Computed values

| crystal | symmetry | system | theory | remark | result |
|---|---|---|---|---|---|
| trinickel silicide | Pm3̄m | Au incorporated on the Si sublattice (Au_Si) | optB86b-vdW on r²SCAN geometries | not checked against measurements | heat of solution of gold (references: bulk Au and bulk Si) 2.94 eV |
| palladium interstitial in amorphous HfO₂ | - | q = +2, EF = Eg/2 above the VBM, average of the lowest-energy sites of all cells | DFT (r2SCAN) | not checked against measurements; a learned potential made the glass; the glass settled further in some cells | incorporation energy with respect to bulk Pd 2.58 eV; solution energy relative to an isolated Pd atom -1.51 eV |